HSE06@PBE predicts that the (11-20) surface of ilmenite-type LiNbO3 (R-3) (5.2 Å film) has an E<sub>vac</sub> − E<sub>CBM</sub> of 2.64 eV. In the lab, LiNbO3 (R3c) shows an electron affinity of 1.5 eV.